DFT results

gaseous SiMe2(iPr), name: isopropyldimethylsilicon / B2GP-PLYP-D3(BJ)//ωB97X-D3(BJ) (remark: not checked against measurements) / IE_v 7.07 eV / AIE 6.06 eV / EA_vert 0.23 eV / vertical detachment energy of the anion 1.42 eV
wurtzite AlN in which Mg replaces 6.25% of the cations and 2.08% of the N sites are left vacant for charge compensation, cell and ions relaxed to zero stress, single Al₄₅Mg₃N₄₇ SQS cell / r2SCAN / static dielectric constant perpendicular to c at fixed strain 7.90 / static dielectric constant along c at fixed strain 9.35
bare Ru(0001), reaction Hf(NEtMe)4 → C12H31HfN4* + H* (by C-H scission; Hf(NEtMe)4 = tetrakis(ethylmethylamido)hafnium) at a full inhibitor layer of aniline (bound by aniline → C6H6N* + ½ H2; 1.9 per nm²), 1.57 nm² cell, gas at 10 Pa / transition-state theory on optB88-vdW//r2SCAN+rVV10 (remark: not checked against measurements; with estimated vibrations) / log k (base 10, k in s⁻¹) for the surface reaction from the adsorbed state at 250 °C 2.2
trisilylamine adsorbed on fluorinated monoclinic HfO2(001), with 7.6 bridging F per nm², molecular adsorption, coverage 0.95 nm⁻² / r2SCAN+rVV10 (remark: one of several forms of this termination; the surface is metastable, as it has a lower form; at best metastable, as a reacted form is lower in r2SCAN+rVV10) / slab deformation energy 0.11 eV / E_def(adsorbate) 0.11 eV / interaction energy of the strained adsorbate and surface in the distortion/interaction analysis -1.22 eV / adsorption energy contribution from nonlocal vdW correlation -0.46 eV
amorphous multicomponent oxide with In, Ga and Zn cations in a mole ratio of 4:1:1, In atom (bonded to 5 O; 3.90 Å from the defect) at an O vacancy holding one H (charge -1; as H on metal; the missing O was bonded to 2 In, 1 Ga and 1 Zn; nearest metals Zn at 1.8 Å, In at 1.8 Å, Zn at 2.5 Å, In at 2.7 Å and In at 3.5 Å) / LAK on r2SCAN geometries (remark: such values missed their lab check, which had only other elements; a learned potential made the glass; it may ionize in a larger cell; metals trap two of the electrons, and in HSE06 such forms are almost never as stable as charge +1) / C_Q(¹¹⁵In) -220 MHz
polar orthorhombic (Pca21) Hf0.5Zr0.5O2 with Sn on 6.25% of the cation sites and uncompensated vacancies on 1.56% of the O sites, stress-free, one quasi-random Hf15Zr15Sn2O63 cell, single domain, axis 1 the long one and 3 along the polarization as counted from fluorite / r2SCAN+rVV10 (remark: not checked against measurements) / piezoelectric charge constant d33 -2.1 pm/V / piezoelectric charge constant d31 -4.0 pm/V / piezoelectric charge constant d32 -2.7 pm/V / piezoelectric charge constant d15 -3.7 pm/V / piezoelectric charge constant d24 7.2 pm/V / d33,f with in-plane substrate clamping, along c -4.04 pm/V
sinoite (N₂OSi₂), Al_Si defect, charge +1, spin 1, about C1 symmetry, nucleus: O with 2 Si at 1.61 to 1.64 Å, 2.71 Å from the atom with the most spin / HSE06 / ¹⁷O principal hyperfine coupling constant (smallest in magnitude) 1.09 MHz / intermediate-magnitude principal value of the ¹⁷O hyperfine tensor 1.15 MHz / ¹⁷O A-tensor eigenvalue of largest magnitude -7.73 MHz / core-polarization contribution to the ¹⁷O isotropic hyperfine coupling constant 2.33 MHz
3-hexyne adsorbed on amorphous Si3N4 with 4.3 NH2 and 4.3 NH per nm², coverage 0.86 per nm², reacted: 1 of its C on 1 N, 1 of its C on 1 Si, inserted into a surface bond, and in the surface 1 Si-N bond opened / HSE06-D3//r2SCAN+rVV10 (remark: not checked against measurements; one small patch, and a learned potential made the glass; the surface is metastable, as it has a lower form; other products may be lower) / ΔE_ads, reactive, from the gas phase (exothermic < 0) -1.75 eV
amorphous Ga-Zn mixed oxide with a molar Ga-to-Zn ratio of 5:1, Ga atom (bonded to 4 O; 3.39 Å from the defect) at an O vacancy holding two H (charge 0; as two H on metals; the missing O was bonded to 3 Ga; nearest metals Ga at 1.6 Å, Ga at 2.0 Å, Ga at 2.1 Å, Ga at 3.5 Å and Ga at 3.5 Å) / HSE06 on r2SCAN geometries (remark: such values missed their lab check; a learned potential made the glass) / gallium-71 quadrupolar coupling C_Q 23.5 MHz
silicon-doped Hf₀.₅Zr₀.₅O₂ in the polar Pca2_1 phase, Si on 6.25% of cation sites, (111) thin film, in-plane biaxial strain -2%, one Hf₁₅Zr₁₅Si₂O₆₄ quasirandom supercell, homogeneous ferroelectric switching with the path passing through the tetragonal polymorph / r2SCAN+rVV10 (remark: the tetragonal structure is distorted) / transition-state cell volume normalized per cation site 33.18 Å³ / calculated energy band gap (at the transition state) 4.5 eV
γ-CuTi, r2SCAN-optimized geometry / PBEsol + Boltzmann transport with a constant mean free path (remark: the same calculation in r2SCAN missed its lab check) / n_H(295 K) from the magnitude of the mean Hall coefficient 7.64 ×10²² cm⁻³ / μ_H(295 K) per nm of mean free path 0.759 cm² V⁻¹ s⁻¹
gas-phase ion-pair dissociation e⁻ + SeBr₂ → SeBr⁺ + Br⁻ + e⁻ / ωB97M-V//ωB97X-D3(BJ) (remark: not checked against measurements) / thermochemical threshold E_th(0 K) 7.79 eV
dissociation of AlHF₂⁻ into AlF₂⁻ and H in the gas phase / ωB97M-V//ωB97X-D3(BJ) (remark: not checked against measurements) / energy of dissociation at 0 K 2.02 eV
diamond cubic Si, Rhᵢ defect, net magnetization 1 μB (q = 0), 0 μB (q = -1) / DD-r2SCAN (remark: such values missed their lab check) / Franck–Condon shift d_FC in charge state 0, from the geometry of charge state -1 0.21 eV / S_HR in charge state 0, from the geometry of charge state -1 18 / ħω_eff, charge state q = 0, along the 0/-1 configuration coordinate 11 meV / Franck–Condon shift d_FC in charge state -1, from the geometry of charge state 0 0.06 eV / S_HR in charge state -1, from the geometry of charge state 0 6.2 / ħω_eff, charge state q = -1, along the 0/-1 configuration coordinate 10 meV
tetragonal Ge₃PtSr [I4mm], r2SCAN-optimized geometry / r2SCAN + SOC + Boltzmann transport with a constant mean free path (remark: not checked against measurements) / transverse orbital magnetoresistance Δρ/ρ at Bλ = 100 T nm (averaged over three axes) 1.5 % / transverse orbital magnetoresistance Δρ/ρ at Bλ = 1000 T nm (averaged over three axes) 38 % / relative resistivity change from orbital motion in a longitudinal magnetic field, averaged over three axes at Bℓ = 100 T nm 0.69 % / relative resistivity change from orbital motion in a longitudinal magnetic field, averaged over three axes at Bℓ = 1000 T nm 13 %
α-cristobalite SiO₂(101) slab with 4.9 Si-bound CH₃ per nm² of surface, surface C atom (bonded to 3 H, and to Xe of the adsorbate; 2.0 Å above the adsorbate-free surface's top heavy atom) beside reacted XeF2 (split into CH3FXe (with CH3 from the slab, with no bond to the surface) and F (on Si)), coverage 0.61 × 10¹⁴ cm⁻² / r2SCAN on r2SCAN+rVV10 geometries (remark: other products may be lower) / C Bader charge (ground state) -0.20 e / Bader atomic charge q(C) in the core-hole final state, hole charge counted -1.08 e
gaseous Ga2(C4H7O3)2(Me)4 in the saturated vapor over solid Ga2(C4H7O3)2(Me)4 (C4H7O3 has SMILES COC(=O)C(C)[O-]), molecular solid, space group: P21/c, formula units per primitive cell: 2 / r2SCAN+rVV10//rev-vdW-DF2 (remark: the same calculation in rev-vdW-DF2 missed its lab check on differences between like compounds; melting and decomposition are ignored) / mole fraction at T(P_vap = 1 Torr) 0.89
orthorhombic Cu₄Ge₄Y₃ [Immm], r²SCAN geometry, a < b < c setting / LAK + Boltzmann transport with a constant mean free path (remark: the same calculation in r2SCAN missed its lab check; so anisotropic that a polycrystal's value can lie far from the mean) / n_H(295 K) from the magnitude of the mean Hall coefficient 0.750 ×10²² cm⁻³ / μ_H(295 K) per nm of mean free path 2.71 cm² V⁻¹ s⁻¹
the rock-salt ZrN(001) / fcc Ir(111) junction, listed from the bottom up, matched at 3:5 surface cells, strained by up to 1.3%, each crystal's close-packed rows turned from the last one's by 14° / r2SCAN (remark: an idealized interface) / interlayer spacing (between the lower ZrN and the upper Ir) 2.70 Å / smallest nearest-neighbour N–Ir separation between the lower ZrN and upper iridium crystals 3.20 angstrom / smallest nearest-neighbour Zr–Ir separation between the lower ZrN and upper iridium crystals 2.70 angstrom
SiCl₂I₂(a) → SiCl₂I(a) + I(a) step on the C49-TiSi₂(021) slab terminated by Si (bulk cell with a < c < b) / r2SCAN+rVV10//rev-vdW-DF2 (remark: the same calculation in rev-vdW-DF2 missed its lab check) / E_TS − E_IS, with the adsorbed reactant as initial state 0.07 eV / apparent activation barrier, referenced to the gas-phase reactant -0.43 eV
low-density a-InGaZnO₄ model with ρ = 5.53 g·cm⁻³, O atom (bonded to 2 In and 2 Zn; 3.87 Å from the defect) at interstitial H (charge -1; as H on metal; nearest metals Zn at 1.6 Å, Zn at 1.7 Å, In at 3.2 Å, In at 3.4 Å and Zn at 3.4 Å) / r2SCAN (remark: not checked against measurements; a learned potential made the glass; usually not the lowest form at this charge; without the cell's charged background, about 0.2 eV higher per unit of positive charge; with the core hole its sign may differ) / initial-state O 1s binding energy relative to the average for oxygen in the defect-free film 0.20 eV / initial-state contribution to the O 1s binding energy shift, referenced to the same atom with no defect present -0.03 eV
silicon oxycarbide (amorphous, 9 at% C, 0 at% H, model formula Si₄₂C₁₀O₆₄), one NO molecule / transition-state theory on rev-vdW-DF2 on r2SCAN+rVV10 geometries (remark: not checked against measurements; the glass is a bond-switching model; the search can miss sites where the gas takes an electron or reacts; uncertain by an order of magnitude or more; a real film may be far more permeable; in some cells what the saddle joins is unconfirmed, or the top is approximate, as no saddle converged, or the barrier is only a lower bound for its path) / log₁₀[P/(mol m⁻¹ s⁻¹ Pa⁻¹)] for the dilute gas at 25 °C, 5-cell median -23.8 / log₁₀[P/(mol m⁻¹ s⁻¹ Pa⁻¹)] for the dilute gas at 200 °C, 5-cell median -20.7 / log₁₀[P/(mol m⁻¹ s⁻¹ Pa⁻¹)] for the dilute gas at 400 °C, 5-cell median -19.0 / log₁₀[P/(mol m⁻¹ s⁻¹ Pa⁻¹)] for the dilute gas at 900 °C, 5-cell median -17.2
gas-phase oxidative addition NbCp(CO)3 + NH3 → NbH(NH2)Cp(CO)3 / ωB97X-D3(BJ) / Δ‡S at 298 K and 1 bar (singlet PES, referenced to separated reactants) -157.6 J/(mol K) / zero-point vibrational energy contribution to the enthalpy of activation from separated reactants along the singlet path -5.7 kJ/mol
quartz-type GeO₂, Hᵢ defect, charge 0, spin 1/2, about C1 symmetry, nucleus: O with 2 Ge at 1.73 to 1.78 Å, 1.78 Å from the atom with the most spin / HSE06 (remark: this charge is never the stable one) / l = 1 component of the spin population in the atom's PAW sphere 0.030 electrons
hydrogenated amorphous silicon carbonitride (SiCN:H) with 39% H (modelled as Si36N22C28H54), reaction Si-H + HF → Si-F + H2 of one molecule with one Si-H bond, at one 1.5 Å bond picked for a low product, with the attacked Si bonded to 1 H, 2 N and 1 C, and the leaving H to 1 Si / transition-state theory on r2SCAN+rVV10 (remark: not checked against measurements; the glass is a bond-switching model; may be several orders of magnitude too high; no tunnelling or back reaction) / log₁₀ of the elementary-step rate constant in s⁻¹ once the molecule has reached the bond, at 25 °C -10.2 / log10 of the reaction rate per bond in s⁻¹ at 25 °C, in equilibrium with the gas at 1 bar -10.5
the gas-phase protolysis TiBr4 + N2H4 → Ti(NH2NH)Br3 + HBr / PBE0-D3(BJ)//ωB97X-D3(BJ) (remark: the same calculation in ωB97M-V missed its lab check on activation energies; one step's saddle wasn't found in DFT) / enthalpy change at 298 K from the separated reactants to the singlet activated complex of step 2 of 2 -23.9 kJ/mol
one Ru atom on free-standing intact monolayer h-BN under 2% biaxial tension / RPBE on r2SCAN+rVV10 geometries (remark: the same calculation in r2SCAN+rVV10 missed its lab check) / adsorption energy at the most stable site, relative to the isolated atom (positive = bound) 0.53 eV / E_TS − E_free atom for penetration through the sheet 4.56 eV
clean (111) facet of Cu, reaction BuCHCH2 → C6H11* + H* (by C-H scission; BuCHCH2 = 1-hexene), A = 0.88 nm² per cell / r2SCAN+rVV10 (remark: not checked against measurements) / annealed-surface reaction energy, separated reactants to adsorbed products -0.73 eV
isolated Ca⁰–Ir⁰ atom pair, lowest electronic state found, relative to the separated-atom limit / scalar-relativistic r2SCAN (remark: not checked against measurements; lacks spin-orbit coupling, which matters here) / interatomic potential at 1 Å 137.5 eV / interatomic potential at 1.1 Å 84.03 eV / interatomic potential at 1.2 Å 50.86 eV / interatomic potential at 1.3 Å 29.88 eV / interatomic potential at 1.4 Å 16.62 eV / interatomic potential at 1.5 Å 8.389 eV
bixbyite In₂O₃ [Ia3̄], Mn_In defect, most stable configuration of each charge state / HSE06 (remark: the supercell may bias an open shell's anisotropy; not checked against measurements) / dE_f/dε_∥ ((001) biaxial strain, tension positive, charge state +1, E_F = E_VBM) 117 meV/% / strain sensitivity of the defect formation energy under [110] uniaxial tensile stress, signed minimum over orientations (q = +1, Fermi level at VBM) 23 meV/% / maximum strain derivative of the defect formation energy over orientations, uniaxial tension along [110], charge state +1, Fermi level at the VBM 56 meV/%
7 at.% F-doped silica glass (SiOF) modeled as Si₃₆F₈O₆₈, reaction Si-F + H2 → Si-H + HF of one molecule with one Si-F bond, cleavage of one 1.59 Å bond chosen for a low-lying transition state, the Si under attack having one F neighbor at 1.59 Å and three O at 1.60, 1.60 and 1.62 Å, the leaving F bonded to 1 Si / rev-vdW-DF2 on r2SCAN+rVV10 geometries (remark: not checked against measurements; the glass is a bond-switching model) / energy of the molecular precursor state relative to the gas-phase molecule plus the empty glass -0.13 eV
gas-phase reaction Si(NCO)4 + NH3 → Si(NCO)3(NH2) + HNCO / ωB97M-V//PBE0-D3(BJ) (remark: not checked against measurements) / reaction enthalpy change, ΔH_rxn (298 K) 22.0 kJ/mol / Gibbs free energy change of the reaction at 298 K and 1 bar 13 kJ/mol / Gibbs free energy change of the reaction at 500 K and 1 bar 5 kJ/mol / Gibbs free energy change of the reaction at 700 K and 1 bar -4 kJ/mol